First-principles data

At the RPBE level, substitutional antimony in hexagonal close-packed Ru (remark: the same calculation in PBEsol missed its lab check) shows a trace of the relaxation volume tensor of 6.2 Å³, a dE_f/dε for biaxial strain in the (001) plane, tension positive of -126 meV/% and a dE_f/dε (uniaxial stress ∥ [100], tensile ε > 0) of -47 meV/%.
At the HSE06 level, Pd on Al's site in wurtzite AlN (space group P63mc) (in its lowest form at each charge) (remark: not checked against measurements) shows a relaxation volume of the defect with charge 0 of 7.0 Å³, a dE_f/dε for biaxial strain in the (001) plane, tension positive, q = 0 of -122 meV/% and a ∂E_form/∂ε for [100] uniaxial loading with free lateral relaxation, tensile strain positive, charge 0 of -43 meV/%.